Calculated properties

With ωB97M-V//ωB97X-D3(BJ), we obtain for gaseous SnF3 (name: tin trifluoride) a Sn 5s share of the orbital emptied by vertical ionization of 42 %, a F 2p share of the orbital emptied by vertical ionization of 33 %, a Sn 5p share of the orbital emptied by vertical ionization of 20 %, a share of the orbital emptied by vertical ionization that lies outside the free atoms' occupied shells of 5 % and a root-mean-square radius of the orbital emptied by vertical ionization of 1.7 Å.
Calculations on gaseous SnF(OH) (name: fluoro(hydroxo)tin) with ωB97M-V//ωB97X-D3(BJ) yield a Sn 5s share of the orbital emptied by vertical ionization of 36 %, a O 2p share of the orbital emptied by vertical ionization of 29 %, a Sn 5p share of the orbital emptied by vertical ionization of 20 %, a F 2p share of the orbital emptied by vertical ionization of 11 % and a root-mean-square radius of the orbital emptied by vertical ionization of 1.8 Å.
Calculations on gaseous SnF(OH)2 (name: fluorodihydroxotin) with ωB97M-V//ωB97X-D3(BJ) yield a Sn 5s share of the orbital emptied by vertical ionization of 35 %, a O 2p share of the orbital emptied by vertical ionization of 30 %, a Sn 5p share of the orbital emptied by vertical ionization of 21 %, a F 2p share of the orbital emptied by vertical ionization of 8 %, a share of the orbital emptied by vertical ionization that lies outside the free atoms' occupied shells of 5 % and a root-mean-square radius of the orbital emptied by vertical ionization of 1.8 Å.